Calculated properties

| formula | symmetry | method | V/N [A^3/atom] |
|---|---|---|---|
| Y2Ni2Ga3 | C2/m | r²SCAN | 17 |
| Sn2PtTe6 | P-3m1 | BEEF-vdW | 31 |